DFT results

compound  space group  theory  long-wavelength refractive index  ion-clamped dielectric constant  589 nm refractive index  long-wavelength birefringence  589 nm birefringence  Abbe number
CsTl2Sn2Cl7  Imm2  r²SCAN+rVV10 shifted to the HSE06 gap  2.06  4.24  2.21  0.117  0.195  7.1